Calculated properties

β-Si3N4 (P63/m), Ge on Si's site next to a vacancy of N, charge 0, spin 1/2, on the N site with 3 Si at a mean 1.73 Å, about Cs symmetry, nucleus: Si with 3 N at 1.71 to 1.73 Å, 3.25 Å from the atom with the most spin by r²SCAN on HSE06 geometries → Voronoi spin population of the atom 0.236 electrons
2H-AlN, $\mathrm{Ge_{N}}$ defect, charge +1, spin 1, about Cs symmetry, nucleus: Al with 3 N at 1.86 to 1.88 Å and 1 Ge at 2.28 Å, 2.28 Å from the atom with the most spin by r²SCAN on HSE06 geometries → Voronoi spin population of the atom 0.051 electrons
monoclinic Ga$_{2}$O$_{3}$, $\mathrm{Mn_{Ga}}$ defect, charge +1, spin 3/2, on the Ga site with 6 O at a mean 2.00 Å, about Cs symmetry, nucleus: O with 3 Ga at 1.89 to 2.13 Å and 1 Mn at 1.92 Å, 1.92 Å from the atom with the most spin by r²SCAN on HSE06 geometries → Voronoi spin population of the atom -0.012 electrons
4H-SiC (P63mc), vacancy of C next to a vacancy of C, 4H polytype, charge +1, spin 1/2, on the hexagonal site of C and the quasi-cubic site of C, about Cs symmetry, nucleus: Si with 2 C at 2.02 to 2.03 Å and 3 Si at 2.38 to 2.64 Å, 2.62 Å from the atom with the most spin by r²SCAN on HSE06 geometries → Voronoi spin population of the atom 0.096 electrons
diamond cubic Si (Fd-3m), interstitial vanadium (V, which isn't a vacancy), charge +2, spin 3/2, about Td symmetry, nucleus: Si with 4 Si at 2.35 to 2.36 Å, 6.09 Å from the atom with the most spin, mean of 24 alike by r²SCAN on HSE06 geometries → Voronoi spin population of the atom 0.003 electrons
α-Al$_{2}$O$_{3}$, nearest-neighbor $\mathrm{Ge_{Al}}$–$\mathrm{V_{Al}}$ pair, charge +1, spin 3/2, about C3 symmetry, nucleus: Al with 6 O at 1.79 to 2.04 Å, 1.94 Å from the atom with the most spin, mean of 3 alike by HSE (remark: a state with opposed spins is lower; the ground state is unsure) → Voronoi spin population of the atom -0.006 electrons, integrated s spin density inside the atomic PAW sphere -0.002 electrons, p-orbital spin population in the atom's PAW sphere -0.003 electrons, d-orbital spin population in the atom's PAW sphere -0.001 electrons
tetragonal rutile SnO$_{2}$, $\mathrm{N_{O}}$ defect, charge +2, spin 1/2, about C1 symmetry, nucleus: Sn with 5 O at 1.94 to 2.44 Å and 1 N at 2.06 Å, 2.06 Å from the atom with the most spin by HSE (remark: this charge is never the stable one) → Voronoi spin population of the atom -0.006 electrons, integrated s spin density inside the atomic PAW sphere -0.007 electrons, p-orbital spin population in the atom's PAW sphere -0.007 electrons, d-orbital spin population in the atom's PAW sphere 0.003 electrons, f-projected spin magnetization within the atom's PAW sphere 0.004 electrons
wurtzite ZnO (P63mc), Cu on Zn's site next to F on O's site, charge +1, spin 1/2, about Cs symmetry, nucleus: Cu with 3 O at 1.87 to 1.90 Å, part of the defect and with the most spin by PBEsol on HSE06 geometries → Voronoi spin population of the atom 0.551 electrons
alpha-quartz SiO2 (P3221), interstitial Cu, charge +2, spin 1/2, about C1 symmetry, nucleus: O with 2 Si at 1.65 to 1.67 Å and 1 Cu at 2.23 Å, 2.23 Å from the atom with the most spin by r²SCAN on HSE06 geometries → Voronoi spin population of the atom 0.048 electrons
zinc-blende SiGe (F-43m), vacancy of Ge next to a vacancy of Si, an ordered alloy, charge -3, spin 1/2, about C1 symmetry, nucleus: Ge with 3 Si at 2.42 to 2.44 Å, with the most spin by PBEsol on HSE06 geometries (remark: sensitive to the k-mesh) → Voronoi spin population of the atom 0.144 electrons
baddeleyite-type HfO$_{2}$, $\mathrm{Mo_{Hf}}$ defect, charge -3, spin 1/2, about C1 symmetry, nucleus: Hf with 7 O at 1.99 to 2.41 Å and 1 Mo at 2.74 Å, 2.74 Å from the atom with the most spin by PBEsol on HSE06 geometries (remark: this charge is never the stable one) → Voronoi spin population of the atom -0.038 electrons
zircon-type HfSiO$_{4}$, $\mathrm{V_{Si}}$ defect, charge -1, spin 1/2, about C1 symmetry, nucleus: Hf with 8 O at 1.97 to 2.40 Å, 3.2 Å from the atom with the most spin by r²SCAN on HSE06 geometries → Voronoi spin population of the atom -0.002 electrons
baddeleyite (ZrO$_{2}$), $\mathrm{Ti_{Zr}}$ defect, charge -2, spin 1, about C1 symmetry, nucleus: Zr with 7 O at 1.98 to 2.32 Å, 3.93 Å from the atom with the most spin by PBEsol on HSE06 geometries → Voronoi spin population of the atom 0.029 electrons
Si$_{2}$N$_{2}$O (#36), nearest-neighbor $\mathrm{B_{Si}}$–$\mathrm{V_{N}}$ pair, charge -1, spin 1/2, about C1 symmetry, nucleus: Si with 1 O at 1.65 Å, 2 N at 1.74 to 1.77 Å and 1 Si at 2.48 Å, 3.43 Å from the atom with the most spin by PBEsol on HSE06 geometries (remark: this charge is never the stable one) → Voronoi spin population of the atom 0.164 electrons
diamond-cubic Ge (Fd-3m), vacancy of Ge, at the measured lattice, charge -2, spin 1, about C3v symmetry, nucleus: Ge with 4 Ge at 2.45 to 2.47 Å, 4.27 Å from the atom with the most spin, mean of 6 alike by DD-PBE0 on HSE06 geometries (remark: the ground state is unsure; probably depends on the cell's size; sensitive to the k-mesh) → Voronoi spin population of the atom 0.033 electrons
rutile (TiO$_{2}$), $\mathrm{H_{i}}$ defect, charge 0, spin 1/2, about C1 symmetry, nucleus: Ti with 6 O at 1.91 to 2.00 Å, 3.5 Å from the atom with the most spin by HSE → Voronoi spin population of the atom 0.020 electrons, integrated s spin density inside the atomic PAW sphere 0.001 electrons, p-orbital spin population in the atom's PAW sphere 0.001 electrons, d-orbital spin population in the atom's PAW sphere 0.021 electrons
C-type Y$_{2}$O$_{3}$, $\mathrm{O_{i}}$ defect, charge +1, spin 1/2, about C1 symmetry, nucleus: Y with 7 O at 2.18 to 2.33 Å, 2.31 Å from the atom with the most spin by HSE → Voronoi spin population of the atom -0.005 electrons, p-orbital spin population in the atom's PAW sphere -0.003 electrons, d-orbital spin population in the atom's PAW sphere -0.007 electrons, f-projected spin magnetization within the atom's PAW sphere -0.001 electrons
zinc-blende GaP (F-43m), vacancy of Ga, charge -1, spin 1, about C3v symmetry, nucleus: Ga with 4 P at 2.36 to 2.39 Å, 2.36 Å from the atom with the most spin, mean of 6 alike by DD-PBE0 on HSE06 geometries → Voronoi spin population of the atom 0.018 electrons
zinc-blende InP (F-43m), vacancy of P, charge +2, spin 1/2, about C3v symmetry, nucleus: P with 4 In at 2.55 to 2.56 Å, 6.27 Å from the atom with the most spin, mean of 6 alike by DD-PBE0 on HSE06 geometries (remark: this charge is never the stable one) → Voronoi spin population of the atom 0.004 electrons
HfZrO$_{4}$ (#7), $\mathrm{V_{O}}$ defect, polar orthorhombic phase, Hf and Zr in alternate (001) planes, charge +1, spin 1/2, on the O site with 1 Hf and 2 Zr at a mean 2.11 Å, about C1 symmetry, nucleus: Hf with 7 O at 2.04 to 2.27 Å, 6.48 Å from the atom with the most spin by DD-PBE0 on HSE06 geometries → Voronoi spin population of the atom 0.004 electrons
wurtzite GaN (#186), nearest-neighbor $\mathrm{Fe_{Ga}}$–$\mathrm{H_{i}}$ pair, charge 0, spin 2, about Cs symmetry, nucleus: Fe with 1 H at 1.87 Å and 3 N at 1.93 to 1.94 Å, part of the defect and with the most spin by DD-PBE0 on HSE06 geometries → Voronoi spin population of the atom 3.526 electrons